DFT-HSE06 predicts that Tl₂TiO₅ [#12] has a V/N of 12.8 Å³/atom. r2SCAN+rVV10 predicts that Pb₂MgZn₇Sn₂O₈ [#1] has a V/N of 15.6 Å³/atom. r2SCAN+rVV10 predicts that HfInB [#187] has a V/N of 16.4 Å³/atom. DFT-r2SCAN predicts that Zn4N2BrCl [I-42m] has a V/N of 16.7 Å³/atom. DFT-r2SCAN predicts that Zr₂Ni₂H₅ [#38] has a V/N of 8.6 Å³/atom. r2SCAN+rVV10 gives In₄Nb₃O₆ [#11] a V/N of 14.8 Å³/atom. DFT-PBEsol predicts that In₃N₂ [#156] has a V/N of 17.8 Å³/atom. DFT-r2SCAN gives ordered Ge₀.₁₂₅Si₀.₈₇₅ [#51] a V/N of 20.5 Å³/atom.